Calculated properties

hafnium disilicide (space group Cmcm, orthorhombic), free-standing (010) nanofilm (thickness 3.16 nm), 21 atomic layers, both faces Si-terminated and cut 2.10 Å above the next Hf layer, 300 K, current along [100] by RPBE on rescaled r2SCAN geometries (remark: not checked against measurements) → ballistic conductance per width 15.5 G₀/nm, ballistic conductance per cross-sectional area 0.376 ×10¹⁵ S/m², ratio to the bulk's ballistic conductance per area 0.992, ratio to the bulk's conductivity (at the same constant relaxation time) 0.867
Sn solute at the Σ9(114)[1-10] STGB in fcc Rh, one solute atom per 1.23 nm² by RPBE (remark: the same calculation in r2SCAN missed its lab check) → segregation energy from a substitutional site in bulk Rh (negative if bound) (most stable site) -0.60 eV
a regular La-O bond near the interface of amorphous La2O3 on amorphous SiO2, 0.1 Å into the amorphous SiO2 from interface 1, total charge 0, reaction: La-O + H2O → La-OH + H-O by RPBE (remark: one path at one site in one model; the bonds that change differ from those named; an end point may not be fully relaxed; not checked against measurements) → forward barrier 2.55 eV, reverse barrier 0.12 eV, reaction energy (final less initial state) 2.43 eV
non-crystalline Ga-Zn oxide of metal composition Ga:Zn = 1:2, Zn atom (with a share of the trapped electrons; neighbours O at 1.94 and 1.97 Å; nearest metal Zn at 2.37 Å; 2.89 Å from the defect) at interstitial H (charge -1; as a hydroxyl; nearest metals Ga at 2.4 Å, Zn at 2.4 Å, Zn at 2.5 Å, Zn at 2.6 Å and Zn at 2.7 Å) by LAK on r2SCAN geometries (remark: such values missed their lab check; a learned potential made the glass; metals trap two of the electrons, and in HSE06 such forms are almost never as stable as charge +1) → quadrupole coupling C_Q of ⁶⁷Zn 43.8 MHz, field-gradient asymmetry η 0.46
gaseous SOCl2, name: thionyl chloride by G0W0@ωB97X-D3(BJ)//ωB97X-D3(BJ) (remark: not checked against measurements) → binding energy of occupied level 10 (counted from the highest, with levels of like energy grouped) 21.5 eV, binding energy of occupied level 11 (counted from the highest, with levels of like energy grouped) 26.2 eV, binding energy of occupied level 12 (counted from the highest, with levels of like energy grouped) 27.5 eV, binding energy of occupied level 13 (counted from the highest, with levels of like energy grouped) 33.8 eV
Mo substituting for Al at the Σ9 (221)[1-10] symmetric tilt grain boundary in CsCl-type NiAl, 1.35 solute atoms per nm² by r2SCAN + Landauer transport (remark: this method missed its lab check on pure metals' clean boundaries; a lower structure may exist; may not be converged) → specific resistance added to the clean boundary's 0.11 fΩ m², specific resistance 1.23 fΩ m², mean electron reflection probability 56.6 %, Landauer conductance per area 0.4604 ×10¹⁵ S/m²
monoclinic hafnium oxide, F atom occupying an O lattice site complexed with an In atom occupying a Hf lattice site, on the O site with 3 Hf neighbours at a mean 2.08 Å, net spin 1 μB at charge -1 and 0 μB at charge -2 by HSE06 hybrid DFT (remark: one charge is never the lowest (negative U); it has rearranged away from the named sites; one vibration describes it poorly; from an extrapolated curve; such barriers missed their lab check, and real ones can be far lower) → classical capture barrier from the configuration-coordinate curves (electron capture at charge -1) 0.30 eV, Marcus capture barrier (electron capture at charge -1) 0.11 eV
gaseous c-C5H10, name: cyclopentane by binary-encounter-Bethe (BEB) theory on G0W0 levels//ωB97X-D3(BJ) (remark: not checked against measurements) → electron-impact ionization rate coefficient (Maxwellian electrons, kT = 2 eV) 2.2e-16 m³/s, electron-impact ionization rate coefficient (Maxwellian electrons, kT = 3 eV) 2.2e-15 m³/s, electron-impact ionization rate coefficient (Maxwellian electrons, kT = 5 eV) 1.7e-14 m³/s, electron-impact ionization rate coefficient (Maxwellian electrons, kT = 10 eV) 9.4e-14 m³/s
N$_2$H$_4$* → NH$_2$NH* + H* on Ru(0001) at a MeCp precoverage of 1.9 nm⁻², 1.59 nm² cell by harmonic transition-state theory on r2SCAN+rVV10//rev-vdW-DF2 (remark: the same calculation in rev-vdW-DF2 missed its lab check on clean surfaces' barriers) → log10 of the forward rate constant in s⁻¹ (200 °C) 7.8, log10 of the forward rate constant in s⁻¹ (300 °C) 8.6, log10 of the forward rate constant in s⁻¹ (400 °C) 9.3, log10 of the backward rate constant in s⁻¹ (300 °C, per site at unit coverages) -0.9
w-Al$_{0.67}$Sc$_{0.33}$N(0001) capacitor (Mo(110) electrodes, shorted, V = 0), 8 cation planes thick, ordered alloy with zigzag chains of the rarer cation, bcc Mo strained to fit the film, abrupt single-domain model, with 1/3 N removed and 1/3 O added for each outermost cation at its top interface, polarized away from the top interface by TASK on r2SCAN+rVV10 geometries (remark: not checked against measurements) → shift of the top interface's electron barrier from the stoichiometric interface's -0.01 eV
aq. reaction forming SnF$_3$(OH) plus Sn(OH)$_4$ from HF plus Sn(OH)$_3$(OSnF$_2$(OH)), undissociated molecules at 1 mol/L in pure water, no explicit solvent by ωB97M-V/C-PCM//B3LYP-D4 (remark: checked against only a few measurements) → Gibbs energy of reaction at 25 °C -16.4 kJ/mol
wurtzite GaN (space group P63mc), Sb on Ga's site, charge +1, 1 unpaired electron, no free-carrier scattering, 1e20 defects/cm³, 300 K, relaxation-time approximation by r2SCAN + T-matrix and Boltzmann transport (remark: this method missed its lab check on dopants that give free carriers; the defect's scattering is probably a little low; leaves out scattering by the defect's spin or reorientation) → phonon frequency (below which 50% of the heat is carried) 5.0 THz, phonon mean free path (below which 50% of the heat is carried) 67 nm